{"compound": "GeSeTe", "system": "sheet", "method": "vdW-DF-cx", "remark": "doubtful", "E_vac − E_F [eV]": 5.32}